First-principles data

G0W0@ωB97X-D3(BJ)//ωB97X-D3(BJ) predicts that gaseous CoCl(CO)2 (name: dicarbonylchlorocobalt) (remark: not checked against measurements) has an ionization energy of occupied level 13, counted from the highest, degenerate levels grouped of 12.2 eV, an ionization energy of occupied level 14, counted from the highest, degenerate levels grouped of 15.8 eV, an ionization energy of occupied level 15, counted from the highest, degenerate levels grouped of 16.2 eV, an ionization energy of occupied level 16, counted from the highest, degenerate levels grouped of 17.2 eV, an ionization energy of occupied level 17, counted from the highest, degenerate levels grouped of 17.3 eV and an ionization energy of occupied level 18, counted from the highest, degenerate levels grouped of 20.2 eV.